Simulation summary

| compound | case | method | remark | result |
|---|---|---|---|---|
| otherwise hydrogen-terminated Ge(001) 2x1 surface | reaction SbH3(g) → SbH2* + H* (dissociative adsorption) at the two atoms of one dimer (bare Ge and bare Ge), cell cross-section 2.56 nm² parallel to the surface | transition-state theory on r2SCAN+rVV10 | this method missed its lab check on barriers | common logarithm of the barrier-crossing frequency per free site, in s⁻¹, from the gas at 1 Torr and 300 °C 4.1; common logarithm of the barrier-crossing frequency per free site, in s⁻¹, from the gas at 1 Torr and 400 °C 3.8; common logarithm of the barrier-crossing frequency per free site, in s⁻¹, from the gas at 1 Torr and 500 °C 3.6; log10(k/s⁻¹) from the adsorbed state at 300 °C 8.4; log10(k/s⁻¹) from the adsorbed state at 400 °C 9.0; log10(k/s⁻¹) from the adsorbed state at 500 °C 9.3 |
| a-SiO2 with 4.1 OH/nm² | reaction O-H* + SiH3(NSi2H6) → O-SiH2(NSi2H6)* + H2 (first ligand exchange), cell cross-section 1.45 nm² parallel to the surface | transition-state theory on ωB97M-V//r2SCAN+rVV10 with a CCSD(T) cluster correction | r2SCAN+rVV10 missed its lab check on barriers; one patch of a glass that a learned potential made | common logarithm of the barrier-crossing frequency per free site, in s⁻¹, from the gas at 1 Torr and 100 °C -13.3; common logarithm of the barrier-crossing frequency per free site, in s⁻¹, from the gas at 1 Torr and 200 °C -10.6; common logarithm of the barrier-crossing frequency per free site, in s⁻¹, from the gas at 1 Torr and 300 °C -8.9; common logarithm of the barrier-crossing frequency per free site, in s⁻¹, from the gas at 1 Torr and 400 °C -7.7; log10(k/s⁻¹) from the adsorbed state at 100 °C -10.3; log10(k/s⁻¹) from the adsorbed state at 200 °C -5.7 |
| F-terminated Si(100)-(2×1) (one F per dimer atom) | etch step (*Si)2(*SiF)SiF + CF2(g) → (*Si)2SiF-CF2-*SiF (CF2 inserting into the Si-Si dimer bond), computational cell spanning 1.18 nm² in the surface plane | transition-state theory on rev-vdW-DF2//r2SCAN+rVV10 | r2SCAN+rVV10 missed its lab check on barriers; a barrierless path may exist | log10 of the elementary-step rate per free surface site in s⁻¹ from the gas at p = 1 Torr and T = 25 °C 1.9; log10 of the elementary-step rate per free surface site in s⁻¹ from the gas at p = 1 Torr and T = 250 °C 1.8; log10 of the elementary-step rate per free surface site in s⁻¹ from the gas at p = 1 Torr and T = 600 °C 2.0; log10(k/s⁻¹) for barrier crossing from the adsorbed state at 25 °C 9.0; log10(k/s⁻¹) for barrier crossing from the adsorbed state at 250 °C 10.4; log10(k/s⁻¹) for barrier crossing from the adsorbed state at 600 °C 11.2 |
| H-covered Si(001)-2×1 | reaction SnH4(g) + H* → SnH3* + H2(g) (exchange with a surface group; the two bonds swap partners) at a surface Ge atom next to Si, 2.36 nm² cell | transition-state theory on r2SCAN+rVV10 | not checked against measurements | common logarithm of the barrier-crossing frequency per free site, in s⁻¹, from the gas at 1 Torr and 400 °C -9.5; common logarithm of the barrier-crossing frequency per free site, in s⁻¹, from the gas at 1 Torr and 600 °C -6.5; common logarithm of the barrier-crossing frequency per free site, in s⁻¹, from the gas at 1 Torr and 800 °C -4.6; common logarithm of the barrier-crossing frequency per free site, in s⁻¹, from the gas at 1 Torr and 1000 °C -3.3; log10(k/s⁻¹) from the adsorbed state at 400 °C -1.2 |
| otherwise H-terminated 4H-SiC(0001) | reaction C2H2(g) → C2H2* (addition to dangling bonds; one C atom bonds to the bare site) at a bare Si atom, H on an adjacent Si, 0.98 nm² surface cell | transition-state theory on ωB97M-V//r2SCAN+rVV10 | r2SCAN+rVV10 missed its lab check on barriers | common logarithm of the barrier-crossing frequency per free site, in s⁻¹, from the gas at 1 Torr and 1100 °C 4.3; common logarithm of the barrier-crossing frequency per free site, in s⁻¹, from the gas at 1 Torr and 1350 °C 4.3; common logarithm of the barrier-crossing frequency per free site, in s⁻¹, from the gas at 1 Torr and 1600 °C 4.4 |